Computed values

With DFT-r2SCAN, we obtain for interstitial N at the Si-terminated CoSi$_{2}$(111)/Ru(0001) coincidence interface (1 solute per 0.86 nm², 7:13 surface unit cell match, twist angle 5.2°, Ru strain 2% and 2%) (remark: not checked against measurements; an idealized interface, with no sites tried inside the Ru; the conductor would break within itself first) a free-surface segregation energy from its most stable form, which pushes one Co off its site into an interstice, in bulk CoSi2 (negative if bound) (solute on the Ru fracture surface) of -2.69 eV.
Calculations on interstitial C at the Si-terminated CoSi$_{2}$(111) ∥ N-terminated WC-prototype TaN(0001) coincidence interface (one impurity atom per 0.86 nm², near-coincidence match of 7:12 surface cells, in-plane rotation 10.9°, misfit accommodated by straining TaN -2.2% and -2.2%) with DFT-r2SCAN (remark: not checked against measurements; an idealized interface, with no sites tried inside the TaN; it's nearly two separate defects in one place; a lower structure may exist; the clean interface may be only metastable; a lower, rearranged form isn't counted; the conductor would break within itself first; the fracture surfaces are metastable) yield a free-surface segregation energy from its most stable form, which pushes one Co off its site into an interstice, in bulk CoSi2 (negative if bound) (solute on the CoSi2 fracture surface) of -1.10 eV.